| crystal | symmetry | functional | 400–700 nm absorption cross section per volume of a sphere in water in the small-particle limit [μm²/μm³] | 700–1350 nm absorption cross section per volume of a sphere in water in the small-particle limit [μm²/μm³] |
|---|---|---|---|---|
| tetragonal Ga4Pt3RhSr2 | P-4m2 | r2SCAN | 24 | 5.0 |
| orthorhombic HfGe2 | Cmcm | r2SCAN | 10 | 3.6 |
| monoclinic HfSc2YP4 | P2/m | r2SCAN | 12 | 9.3 |
| orthorhombic GaPdAu2 | Fmmm | r2SCAN | 19 | 4.0 |